Calculated properties

clean Cu(111), tetrakis(dimethylamido)hafnium adsorbed on a full inhibitor layer of diethyl sulfide (bound by Et2S → C4H9S* + ½ H2; 2.7 per nm²), 1.48 nm² supercell; r2SCAN+rVV10; shortest hafnium–hydrogen distance, from the molecule to an inhibitor: 3.20 Å; vertical position of the precursor's Hf atom relative to the topmost non-hydrogen atom of the unperturbed layer, positive above: 3.5 Å; net Bader charge on the adsorbed molecule: 0.02 e
clean W(110), HfCl4 adsorbed on a full inhibitor layer of bis(dimethylamino)dimethylsilane (bound by SiMe2(NMe2)2 → SiC4H12N* + C2H6N*; 1.3 per nm²), 1.48 nm² supercell; r2SCAN+rVV10 (remark: it binds more strongly between the inhibitors); shortest hafnium–hydrogen distance, from the molecule to an inhibitor: 2.96 Å; vertical position of the precursor's Hf atom relative to the topmost non-hydrogen atom of the unperturbed layer, positive above: 2.7 Å; net Bader charge on the adsorbed molecule: -0.02 e